Simulation summary

## monoclinic Br1 Cl2 Cs4 H1 in No. 10
PET-OMAD-S+D3(BJ) (machine-learned potential) results
compression modulus: 15 GPa

## tetragonal C1 Ga4 N2 O1 in No. 121
RPA@r2SCAN results
formation energy: -0.69 eV atom⁻¹